First-principles data

- GaAs in F-43m, cleavage through a sheet of interstitial H in the (110) plane, 8.8 H per nm² or 2 per primitive cell of the plane, neutral cell, cut between atomic planes 2.00 Å apart, with Ga and As outermost on both sides: r2SCAN (remark: the guests' form in the crystal is probably only metastable) unrelaxed separation energy at an opening displacement of 2.2 Å 2.100 J/m2, ideal work of separation (rigid, fully separated) 2.285 J/m2
- bare a-Al2O3 slab, reaction Al(acac)2* + Hacac(g) → Al(acac)3* + H* (on O) at a top Al atom (originally bonded to 3 O), 1.11 nm² cell: rev-vdW-DF2//r²SCAN+rVV10 (remark: not checked against measurements; a state may be metastable; crowded by its periodic images; one patch of a glass that a learned potential made) ligand uptake energy (negative = exothermic) -1.07 eV
- Si2H6 adsorbed on Si-terminated NiSi2(111) precovered with 3.3 acac per nm², 1.54 nm² cell, acac: acetylacetonate: RPBE//rev-vdW-DF2 (remark: the same calculation in rev-vdW-DF2 missed its lab check on clean surfaces; the clean surface's cell may differ in width) adsorption energy difference from the bare surface (positive if weaker) -0.23 eV
- a 5-atom Ag cluster on bare MgO(100), unreacted with the surface: r²SCAN+rVV10 (remark: this method missed its lab check) energy of the heaped or upright form less the flat-lying form 0.10 eV
- amorphous InGaZnO4, O atom (bonded to 1 In and 3 Zn; 3.55 Å from the defect) at an O vacancy (charge 0; the missing O was bonded to 1 In, 1 Ga and 1 Zn; nearest metals In at 1.6 Å, Ga at 1.7 Å, Zn at 2.2 Å, Zn at 3.0 Å and Ga at 3.6 Å): r2SCAN (remark: such values missed their lab check; a learned potential made the glass; the sign means little, as η is near 1) ¹⁷O QCC (C_Q) -1.05 MHz, ηQ 0.92
- amorphous In-Zn oxide (In:Zn = 1:1), O atom (bonded to 2 In and 2 Zn at 1.95 to 2.49 Å), defect-free, quenched sample 4: LAK on r²SCAN geometries (remark: such values missed their lab check; a learned potential made the glass) ¹⁷O QCC (C_Q) -2.73 MHz
- Si(100)-(2×1) with two H per dimer, one on each dimer atom, reaction [C4H9O3P]H* + MoO2Cl2 → [C4H9O3P]MoO2Cl* + HCl at a full inhibitor layer of butylphosphonic acid (bound by BuPO3H2 + H* → PC4H10O3* + H2; 5.1 per nm²), 1.18 nm² cell: r²SCAN+rVV10 (remark: not checked against measurements; from a constrained structure, not a true saddle; the products lie above the transition state) ETS relative to the separated reactants 0.93 eV
- otherwise H-covered 4H-SiC(000-1), reaction H(g) + Cl* → HCl(g) (abstraction by a radical) at a surface C atom, a neighbouring C bears H, 0.98 nm² cell: HSE06-D3(BJ)//r²SCAN+rVV10 (remark: not checked against measurements) precursor-state adsorption energy before reaction (negative = bound) 0.00 eV, reaction energy from separated reactants to separated products -0.77 eV, reaction energy from separated reactants to adsorbed products, before desorption -0.99 eV, energy of desorption of the gaseous product 0.21 eV
- C36 TaZn2 in P63/mmc: r²SCAN+rVV10//rev-vdW-DF2 (remark: not checked against measurements) formation energy per atom -0.17 eV/atom
- SiO2 on Si(001), Si dangling bond (backed by three Si, a model of the Pb1 centre) near the interface, 0.6 Å into the Si from interface 2, total charge 0, reaction: Si-H + H2O → Si-OH + H2: r²SCAN + harmonic transition-state theory (remark: one path at one site in one model; the products have a lower arrangement; only H's modes are counted; no tunnelling; not checked against measurements) hydrogen/deuterium rate ratio of the back reaction at 125 °C 2.5, hydrogen/deuterium rate ratio of the back reaction at 400 °C 2.1
- reaction [MoO2(C2O4)(H2O)2](aq) ⇌ [MoO2(C2O4)(OH)(H2O)]⁻(aq) + H⁺(aq), ligand, in any protonation state: oxalate: LC-ωPBE-D3(BJ)/SMD//B3LYP-D4 with no outer waters and a literature proton hydration energy (remark: the same calculation in ωB97M-V/SMD missed its lab check; the method's mean absolute error on like measurements is 4.1 log units) acid dissociation constant (pKa) at 25 °C -5.9
- Al8Mo3 in C2/m, jump of one host Mo atom into a neighboring Mo vacancy, 3.68 Å jump with fractional vector 0.09, 0, -0.34, from the 2a Mo site to the 4i Mo site, cell with β = 101°: RPBE + a wind-force scattering model (remark: the same calculation in r2SCAN missed its lab check; the scattering model may not suit this case; may be far off, as the crystal has few carriers; another atom leaves its site on the way; the calculated sign isn't robust; its sign is often wrong in transition metals) K (= Z*w·ρ, j ∥ jump direction, negative along the electron flow) 758 μΩ-cm